First-principles data

compound & system & method & remark & lattice constant a [Å] & lattice constant b [Å] & lattice constant c [Å] & volume per formula unit [Å³] & largest deviation of a cell angle from 90° [degrees] \\
\hline
rutile TiO$_2$ with 1 Al_Ti and 1 H_i per 8-f.u. cell & lowest arrangement found, (110) film clamped to the lattice of RuO2, space group P1, the ideal rutile cell's axes a ≤ b & r2SCAN+rVV10 & not checked against measurements & 4.444 & 4.530 & 3.106 & 31.26 & 1.3 \\